Computed values

* Ba2Ga4PdZn3 (P-4m2, no. 115): HSE06 density of states within about 0.4 eV of the Fermi level 0.390 states/eV per atom